Within DFT-HSE06, a platinum-on-aluminum substitution in α-Al2O3 (charge -2, spin 1/2, about C1 symmetry, nucleus: Pt with 3 O at 2.01 to 2.12 Å, part of the defect and with the most spin) (remark: transition-metal guests' couplings missed their lab check; this charge is never the stable one; much of the isotropic part may be the PAW potential's error; the orbital term is left out, and may be large) is found to have a principal ¹⁹⁵Pt hyperfine value (smallest in size) of -273 MHz, a principal ¹⁹⁵Pt hyperfine value (middle in size) of 533 MHz, a principal ¹⁹⁵Pt hyperfine value (largest in size) of 597 MHz and a core-polarization part of the isotropic ¹⁹⁵Pt hyperfine coupling of -1302 MHz.